When Sc$_4$HfN$_5$(105) surface (Immm) is calculated with LDA, the work function Φ is 2.91 eV. When Nb$_4$SiTe$_4$(110) surface (Pbam) is calculated with r2SCAN+rVV10, the work function Φ is 5.02 eV. We ran r2SCAN+rVV10 on the (100) surface of LiGe2Te3 (Pnma) and found that its work function Φ is 4.88 eV. We ran r2SCAN on Ta$_7$Mo$_5$(041) surface (Cmmm) and found that its work function Φ is 4.39 eV. We ran PBEsol on the (01-18) surface of HfTi2C2 (R-3m) and found that its work function Φ is 3.59 eV. We ran r2SCAN on Nb$_3$SnC(010) surface (Cmcm) and found that its work function Φ is 4.34 eV. We ran r2SCAN on HfBeB(11$\bar{2}$4) surface (P6$_3$/mmc) and found that its work function Φ is 4.09 eV. We ran r2SCAN on Fe$_3$Ni$_4$Ga(112) surface (I4/mmm) and found that its work function Φ is 4.26 eV.